DFT results

[r2SCAN] AgCd2AlS4 (space group I-42m): theoretical band gap = 1.80 eV